First-principles data

r²SCAN on r²SCAN+rVV10 geometries predicts that a substrate-free Hf0.5Zr0.5O2 film with a thickness of 8 cation layers, cut parallel to the (101) plane of the polar Pca21 crystal (c-axis polarization, plane-by-plane Hf/Zr alternation, top and bottom each with 1 NH in place of O per 37 Å² cell) (remark: not checked against measurements; includes the effect of the field from its faces' net charge; the bare film is only metastable; it may have no barrier to the lower form; only metastable) has a formation energy per NH replacing one O of the pristine slab, using NH3 and producing H2O (negative if favorable) of 1.015 eV.

ωB97M-V/SMD//B3LYP-D4 predicts that the aqueous oxidation of the Si-H bond of Si-H on the dimer of a nine-atom cage cut from Si(100) and capped with H (a cluster model of silicon) by H2O2 with NH3 (3 extra explicit H2O, preassociated etchant at 1 mol/L, multistep oxidation) (remark: this method missed its lab check; probably too high, as this functional overestimates saddles with a long O-O bond) has a contribution of the gas-phase electronic energy to Δ‡G at T = 25 °C of 63.0 kJ mol⁻¹, a continuum solvation contribution to ΔG‡ at 25 °C of -4.0 kJ mol⁻¹, a ΔZPE term of the free-energy barrier ΔG‡ at 25 °C of 1.3 kJ mol⁻¹, a thermal enthalpy part of the Gibbs energy barrier at 25 °C of 1.4 kJ mol⁻¹ and a −TΔ‡S (25 °C) of 55.5 kJ mol⁻¹.

r²SCAN ΔSCF on r²SCAN+rVV10 geometries predicts that an N atom (bonded to 2 C and Sn, and to Ga of the surface) of intact adsorbed Sn(NMe2)4 on bare GaAs(110) (coverage 0.74 per nm²) (remark: not checked against measurements; partly dissociated, with a bond stretched by over 18%) has a N 1s binding energy shift with respect to N bound to 2 C and one Sn in gas-phase TDMASn of 0.35 eV, a N 1s core-level shift in the initial-state approximation, referenced to N bonded to 2 C and Sn in gaseous tetrakis(dimethylamino)tin of 2.20 eV and a ΔBE_FS(N 1s) vs. N bonded to 2 C and Sn in gas-phase Sn(N(CH3)2)4 of -1.85 eV.

collision theory for hard spheres 5 Å across gives the gas-phase abstraction Ru(C6H6)(chd) + O → Ru(cyclo[CH2CHCHCHCHCH])(C6H6) + OH (chd: 1,3-cyclohexadiene) (remark: not checked against measurements; no saddle was found, and the real rate may be far lower; one step's saddle wasn't found in DFT; the pair may be trapped as a complex) a base-10 logarithm of an upper limit to the limiting high-pressure rate constant k∞ in cm³ molecule⁻¹ s⁻¹ at 100 °C of -9.2, a base-10 logarithm of an upper limit to the limiting high-pressure rate constant k∞ in cm³ molecule⁻¹ s⁻¹ at 200 °C of -9.2, a base-10 logarithm of an upper limit to the limiting high-pressure rate constant k∞ in cm³ molecule⁻¹ s⁻¹ at 300 °C of -9.2 and a base-10 logarithm of an upper limit to the limiting high-pressure rate constant k∞ in cm³ molecule⁻¹ s⁻¹ at 400 °C of -9.1.

PBEsol on HSE06 geometries predicts that W on Hf's site in HfO2 [Pca21] (charge -2, spin 1, about C1 symmetry) (remark: this charge is never the stable one; the electron may be partly the host's own) has a total hafnium spin population of 0.14 electrons, a total oxygen spin population of 0.48 electrons and a total tungsten spin population of 1.39 electrons.

r²SCAN gives HfN [Fm-3m] (in shear on (111) along [11-2], other stresses relaxed) (remark: past the first instability in r2SCAN) a shear-induced dilatation at 49% shear strain of 20.4 %.

r²SCAN+rVV10//rev-vdW-DF2 gives the reaction Ir(EtCp)(chd)* → Ir(chd)* + (EtCp)* on Ir(111) precovered with 5.6 CO per nm² (1.61 nm² cell, chd: 1,3-cyclohexadiene) (remark: the same calculation in rev-vdW-DF2 missed its lab check on clean surfaces' barriers; DFT didn't follow the whole path; the saddle is mainly another motion than the bond's breaking; the clean surface's value is doubtful) a transition-state destabilisation relative to the clean surface, both energies referenced to the gas (positive = less stable) of 0.11 eV.

RPBE on r²SCAN geometries gives Mn migration by the vacancy mechanism in ZrC [Fm-3m] (on Zr's site, paired with a vacancy of Zr) a μ(Mn) at the transition state of 1.89 Bohr magnetons.

HSE06 on r²SCAN geometries predicts that an O atom (bonded to 3 In and 1 Zn; 3.52 Å from the defect) at an O vacancy holding two H (charge +2; as one H on metal and a hydroxyl; the missing O was bonded to 1 In, 1 Ga and 2 Zn; nearest metals Zn at 2.0 Å, Zn at 2.0 Å, In at 2.2 Å, Ga at 2.4 Å and Zn at 3.4 Å) in amorphous multicomponent oxide with In, Ga and Zn cations in a mole ratio of 1:1:2 (remark: such values missed their lab check; a learned potential made the glass) has a ¹⁷O QCC (C_Q) of -1.86 MHz.

HISS predicts that a Cu_Sn center in rutile SnO2 (net spin moment: 2 μB for charge -1, 1 μB for charge -2) (remark: such values missed their lab check) has a ΔE_rel at q = -1, initial geometry q = -2 of 0.92 eV, a S (q = -1, from the q = -2 geometry) of 16, an effective vibrational energy ħΩ of the charge -1 state along the -1/-2 configuration coordinate of 54 meV, a ΔE_rel at q = -2, initial geometry q = -1 of 0.98 eV, a S (q = -2, from the q = -1 geometry) of 17 and an effective vibrational energy ħΩ of the charge -2 state along the -1/-2 configuration coordinate of 51 meV.

r²SCAN gives Ga on Al's site in ScAl [Pm-3m] (remark: not checked against measurements) a heat of solution of gallium (references: bulk Ga and bulk Al) of -0.26 eV.

rev-vdW-DF2 gives the reaction ZrBr4* + H* -> ZrBr3* + HBr* on silicon-terminated ZrSi2(021) (axis order c < a < b) (remark: this method missed its lab check; the path's real top is probably higher; only an estimate, as no saddle converged) an activation energy relative to the separately adsorbed reactants of 2.12 eV.

rev-vdW-DF2 gives AlCl3 adsorbed on Al-terminated RuAl(100) precovered with 1.9 chd per nm² (1.61 nm² cell, chd: 1,3-cyclohexadiene) a Bader net charge Q_ads of -0.45 e, a change in work function due to adsorption of 0.36 eV and a top harmonic vibrational frequency of the adsorbed species of 440 cm-1.

transition-state theory on RPBE//r²SCAN+rVV10 predicts that the reaction PH3(g) → PH2* + H* (dissociative adsorption; PH2 goes to the In rest atom and H to the In adatom) at an adatom and the nearest rest atom (bare In and bare In) on clean In-adatom InN(0001)-(2×2) surface (A = 1.30 nm² per surface cell) (remark: r2SCAN+rVV10 missed its lab check on barriers; its electronic state is in doubt) has a decadic logarithm of the rate per available site in 1/s, from the gas phase over the barrier, at 1 Torr and 400 °C of -1.0, a decadic logarithm of the rate per available site in 1/s, from the gas phase over the barrier, at 1 Torr and 550 °C of -0.3 and a decadic logarithm of the rate per available site in 1/s, from the gas phase over the barrier, at 1 Torr and 700 °C of 0.1.

HISS predicts that interstitial hydrogen near the HfO2/Ge(001) heterointerface (7.0 Å from interface 1 into the Ge, upper Ge(001)–HfO2 interface, q = +1: bonded to 2 Ge, q = -1: bonded to 1 Ge) (remark: one site in one model; the same calculation in HSE06 missed its lab check) has an Et − Ev (+1/-1), Ge of 0.58 eV.

PBEsol on HSE06 geometries predicts that Be_i–B_Ga in wurtzite GaN [#186] (charge +1, spin 1/2, about Cs symmetry, nucleus: Ga with 4 N at 1.91 to 2.11 Å and 1 Be at 2.54 Å, 3.45 Å from the atom with the most spin, mean of 2 alike) (remark: this charge is never the stable one) has a ⁶⁹Ga nuclear quadrupole coupling eQV_zz/h of 40.1 MHz and an integrated spin magnetization in the atom's Voronoi volume of 0.008 electrons.